Simulation summary

At the HSE06 level, NaCa3PtO6 [R-3c] shows a sizes of the largest moments within atomic spheres (Pt) of 0.43 μB and a sizes of the largest moments within atomic spheres (O) of 0.12 μB.
According to HSE06, KNiFe2Cl8 [C2/m] has a sizes of the largest moments within atomic spheres (Fe) of 4.05 μB, a sizes of the largest moments within atomic spheres (Ni) of 1.66 μB and a sizes of the largest moments within atomic spheres (Cl) of 0.19 μB.